Simulation summary

MoO2Cl2 adsorbed on aminated monoclinic HfO2(001), with 3.8 bridging NH2 and 3.8 bridging OH per nm² (1.06 nm² cell) was studied in transition-state theory on r2SCAN+rVV10 (remark: not checked against measurements; the slab has a lower form), where its Arrhenius activation energy of molecular desorption (250 °C) equals 1.81 eV, its log10 of the prefactor of molecular desorption in s⁻¹ (250 °C) equals 18.0, its log10 of the rate constant of molecular desorption in s⁻¹ (150 °C) equals -3.6, its log10 of the rate constant of molecular desorption in s⁻¹ (250 °C) equals 0.6, its log10 of the rate constant of molecular desorption in s⁻¹ (350 °C) equals 3.3 and its log10 of the rate constant of molecular desorption in s⁻¹ (450 °C) equals 5.3. The reaction Cu(dmap)2 → Cu(dmap)* + dmap* (Cu(dmap)2 = bis(1-dimethylamino-2-propoxo)copper) on bare (100) face of TiN (simulation cell cross-section 1.78 nm²) was studied in RPBE//r2SCAN+rVV10 (remark: r2SCAN+rVV10 missed its lab check on barriers; a higher saddle may lie on the way; a lower path may exist; a structure isn't fully relaxed), where its transition-state energy (relative to the separated reactants) equals -0.74 eV.